Simulation summary

Calculations on a substitutional Cr impurity at the Zr site (Cr(Zr)) in lead(II) zirconate (PbZrO₃) (#55) with HSE06 yield a distance from the Cr atom to its nearest neighbour, O (charge +2) of 1.62 Å, a displacement of the Cr atom from the lattice site (charge +2) of 0.32 Å, a distance from the Cr atom to its nearest neighbour, O (charge +1) of 1.60 Å, a displacement of the Cr atom from the lattice site (charge +1) of 0.21 Å, a distance from the Cr atom to its nearest neighbour, O (charge 0) of 1.76 Å and a displacement of the Cr atom from the lattice site (charge 0) of 0.16 Å.